Computed values

DFT (PBE) gives sphalerite ZnSe (+3% (111) biaxial strain, out-of-plane dimension fixed) an energy relative to the unstrained structure of 16.18 meV/atom and a mean in-plane normal stress in the tension-positive convention of 3.573 GPa.
PET-OMAD-S (machine-learned potential) gives orthorhombic TiW6 intermetallic (space group Fmmm) (+2.4% (001) biaxial strain, out-of-plane dimension fixed) an energy relative to the unstrained structure of 31.34 meV/atom and a mean in-plane normal stress in the tension-positive convention of 12.66 GPa.
DFT (PBE) gives trigonal AlGaAsSb (space group P3m1) (+1.6% [0001] uniaxial strain) an energy relative to the unstrained structure of 2.261 meV/atom and a uniaxial normal stress (compression negative) of 1.738 GPa.
DFT (PBEsol) predicts that SiGe5N8 (space group Pm) (+1.5% uniaxial strain along [001]) has an energy relative to the unstrained structure of 1.894 meV/atom and a uniaxial normal stress (compression negative) of 3.383 GPa.
MACE-MPA-0 (machine-learned potential) gives trigonal MnZnSeS (space group P3m1) ((0001) in-plane biaxial strain of -1.6%) an energy relative to the unstrained structure of 2.891 meV/atom and a mean in-plane normal stress in the tension-positive convention of -1.268 GPa.
PET-OMAD-S+D3(BJ) (machine-learned potential) predicts that α-Bi2SeO5 ((001) in-plane biaxial strain of +1.6%) has an energy relative to the unstrained structure of 2.215 meV/atom and a mean in-plane normal stress in the tension-positive convention of 1.395 GPa.
PET-MAD-S 1.6 (machine-learned potential) gives ZrPdSi2 (space group Pmn21) (-1% uniaxial strain along [001]) an energy relative to the unstrained structure of 1.014 meV/atom and a uniaxial normal stress (compression negative) of -2.047 GPa.
PET-OMat-S+D3(BJ) (machine-learned potential) predicts that monoclinic InAlGa2As2Bi2 (space group Pm) ([001], [010] shear strain component = +1.2%) has an energy relative to the unstrained structure of 0.257 meV/atom and a shearing stress (τ) of 0.256 GPa.
DFT (PBEsol) gives Fe2Co (space group R32) (-2.25% biaxial strain in the (0001) plane, other dimensions held) (remark: doubtful) an energy relative to the unstrained structure of 25.95 meV/atom.
DFT (PBEsol) predicts that trigonal Al5Ga5C6N2 (space group P3m1) ([11-20], [1-100] shear strain component = +5.4%) has an energy relative to the unstrained structure of 11.61 meV/atom and a shearing stress (τ) of 5.753 GPa.
GFN1-xTB (tight binding) predicts that willemite-II Si3N4 ((001) in-plane biaxial strain of +1%) has an energy relative to the unstrained structure of 1.944 meV/atom and a mean in-plane normal stress in the tension-positive convention of 2.978 GPa.
DFT (PBEsol) predicts that layered hexagonal ScN (-3% [0001] uniaxial strain) has an energy relative to the unstrained structure of 14.52 meV/atom and a uniaxial normal stress (compression negative) of -12.22 GPa.
DFT (PBE) predicts that trigonal PtBi2 intermetallic (space group P31m) ((0001) in-plane biaxial strain of +1.2%) (remark: doubtful) has an energy relative to the unstrained structure of 2.372 meV/atom.
PET-OMAD-S (machine-learned potential) predicts that cuprostibite (Cu2Sb) (+1.5% (001) biaxial strain, out-of-plane dimension fixed) has an energy relative to the unstrained structure of 4.198 meV/atom and a mean in-plane normal stress in the tension-positive convention of 2.725 GPa.
DFT (PBEsol) gives a sheet of Hf2TiSnS8 (+1.6% biaxial strain in its plane) an energy relative to the unstrained structure of 4.938 meV/atom and a mean normal membrane stress (tension positive) of 1.400 N/m.
PET-MAD-S 1.6 (machine-learned potential) gives orthorhombic InGa2P3 (indium gallium phosphide) (space group Imm2) ((001) in-plane biaxial strain of +2%) an energy relative to the unstrained structure of 5.965 meV/atom and a mean in-plane normal stress in the tension-positive convention of 2.129 GPa.